{"formula": "a shorted capacitor of wurtzite Al0.86Sc0.14N (0001) between W-ended WN(0001) electrodes", "case": "8 cation planes thick, ordered alloy with zigzag chains of the rarer cation, NiAs-type WN strained to fit the film, abrupt single-domain model", "xc": "r²SCAN+rVV10", "remark": "this method missed its lab check; includes any change in the interface's bonding", "change in electron Schottky barrier height on polarization reversal (P away from minus toward the electrode) [eV]": -0.76, "effective screening length λ [Å]": -0.026}
{"formula": "MoH3Cl2 + AlH3 → MoH4Cl + AlH2Cl (gas-phase ligand exchange)", "xc": "collision-limit rate theory on ωB97M-V//ωB97X-D3(BJ)", "remark": "not checked against measurements; no saddle was found, and the real rate may be far lower; the pair may lose H2 instead; one step's saddle wasn't found in DFT; the pair may be trapped as a complex", "upper bound on log10(k∞/cm³ molecule⁻¹ s⁻¹) at 100 °C": -9.4, "upper bound on log10(k∞/cm³ molecule⁻¹ s⁻¹) at 200 °C": -9.3, "upper bound on log10(k∞/cm³ molecule⁻¹ s⁻¹) at 300 °C": -9.3, "upper bound on log10(k∞/cm³ molecule⁻¹ s⁻¹) at 400 °C": -9.2}
{"formula": "O vacancy near the Si(001)/SiO2 boundary (model no. 3)", "case": "0.9 Å into the Si from interface 1, total charge +1, reaction: Si-H-Si → Si-Si + H on a nearby anion", "xc": "r²SCAN + harmonic transition-state theory", "remark": "one path at one site in one model; only H's modes are counted; no tunnelling; not checked against measurements", "KIE (kH/kD) of the forward reaction at 125 °C": 1.7, "KIE (kH/kD) of the forward reaction at 400 °C": 1.5, "reverse H/D kinetic isotope effect at 125 °C": 5.5, "reverse H/D kinetic isotope effect at 400 °C": 2.8}
{"formula": "alpha-Al2O3", "sg": "R-3c", "case": "Hg on Al's site, charge +2, spin 1/2, about C1 symmetry, nucleus: O with 3 Al at 1.92 to 2.10 Å and 1 Hg at 2.05 Å, 2.69 Å from the atom with the most spin", "xc": "HSE06", "isotropic ¹⁷O hyperfine constant A_iso [MHz]": -7.67, "¹⁷O anisotropic HFCC A_aniso (A∥ = A_iso + 2A_aniso) [MHz]": -8.83, "¹⁷O nuclear quadrupole coupling e²Qq/h [MHz]": -9.30, "asymmetry parameter η": 0.35, "spin density integrated over the atom's Voronoi cell [electrons]": 0.045, "net s-electron spin within the atom's projector augmented-wave sphere [electrons]": 0.001}
{"formula": "loss of one O atom from adsorbed HCOOH to the Mo(110) surface, leaving CHOH* and O*, at an iodine precoverage of 5.3 atoms per nm²", "case": "1.12 nm² surface supercell", "xc": "harmonic transition-state theory on RPBE//rev-vdW-DF2", "remark": "the reactant is unbound in this method, so this means little", "log10 of the rate constant of the forward reaction in s⁻¹ at 200 °C": 13.0, "log10 of the rate constant of the forward reaction in s⁻¹ at 300 °C": 13.1, "log10 of the rate constant of the forward reaction in s⁻¹ at 400 °C": 13.1}
{"formula": "AlH(CH3)2 on the CO-modified RuAl(100) slab (aluminum termination, initial CO surface density 11.2 per nm²)", "case": "1.07 nm² surface supercell", "xc": "RPBE//rev-vdW-DF2", "remark": "the same calculation in rev-vdW-DF2 missed its lab check on clean surfaces; an adsorbed state may be short-lived; it binds differently on the clean surface", "weakening of adsorption relative to the clean surface (positive if weaker) [eV]": 1.43}
{"formula": "GaSb (F-43m) with 6.25% of the Sb atoms replaced by Si (1.1×10²¹ cm⁻³)", "case": "periodic impurities in the neutral charge state, lattice vectors from r2SCAN+rVV10 before doping", "xc": "r2SCAN", "average relative lattice constant change expected on relaxing the supercell [%]": -0.592, "(Δa/a)/N_dopant [Å³]": -5.39}
{"formula": "amorphous In-Ga-Zn oxide (In:Ga:Zn = 10:1:1)", "case": "O atom (bonded to 3 In and 1 Ga; 3.45 Å from the defect) at an O vacancy with one H 2.1 Å away (charge -1; as H on metal; the missing O was bonded to 3 In and 1 Zn; the metals nearest to the vacant site are In at 1.6 Å, In at 1.8 Å, Zn at 2.4 Å, In at 2.8 Å and In at 3.5 Å)", "xc": "HSE06 on r²SCAN geometries", "remark": "such values missed their lab check; a learned potential made the glass; it may ionize in a larger cell; metals trap two of the electrons, and in HSE06 such forms are almost never as stable as charge +1", "C_Q (e²qQ/h) of ¹⁷O [MHz]": 2.95}